First-principles data

r2SCAN predicts that orthorhombic CsSnBi (No. 44) has a total magnetic moment per atom of 0.00 μB/atom. r2SCAN+rVV10 predicts that tetragonal Sr₂HgS₃ (No. 139) has a V/N of 25.2 Å³/atom.